With r²SCAN, we obtain for the [1-10] asymmetric tilt boundary Σ3(55-4)/(-1-18) in BCC W a shortest W-W distance of 2.55 Å.